HSE06 gives a substitutional Pt impurity at the Zr site in monoclinic zirconium(IV) oxide (charge +2, spin 1, about C1 symmetry, nucleus: Pt with 6 O at 1.93 to 1.98 Å, part of the defect, 1.96 Å from the atom with the most spin) (remark: transition-metal guests' couplings missed their lab check; a lower, rearranged state exists; the orbital term is left out, and may be large) an anisotropic ¹⁹⁵Pt hyperfine coupling constant b (A∥ = a + 2b) of -83.4 MHz.
DD-PBE0 on HSE06 geometries gives a substitutional Pt impurity at the Al site in wurtzite aluminium nitride (space group P6₃mc) (charge 0, spin 3/2, about C3v symmetry, nucleus: Pt with 4 N at 2.09 to 2.10 Å, part of the defect and with the most spin) (remark: transition-metal guests' couplings missed their lab check; the orbital term is left out, and may be large) an anisotropic ¹⁹⁵Pt hyperfine coupling constant b (A∥ = a + 2b) of -6.16 MHz.